Calculated properties

With GGA-PBEsol, we obtain for Ti2PbSrO6 [No. 25] (remark: doubtful: it includes the strain energy of another functional's geometry) an E_form of -2.77 eV atom⁻¹.